{"compound": "dissociative electron attachment to SiCl3(hexafluoroacetylacetonate) in the gas phase, giving SiCl3 + the hexafluoroacetylacetonate anion", "system": "hfac: hexafluoroacetylacetonato", "method": "r2SCAN-D4//ωB97X-D3(BJ)", "remark": "not checked against measurements", "thermochemical threshold Eth(0 K) [eV]": -0.10}
{"compound": "gas-phase ion-pair formation e⁻ + Pt(CO)3(PMe3) → Pt(CO)2(PMe3)⁻ + CO⁺ + e⁻", "method": "r2SCAN-D4//ωB97X-D3(BJ)", "remark": "not checked against measurements", "thermochemical threshold Eth(0 K) [eV]": 14.05}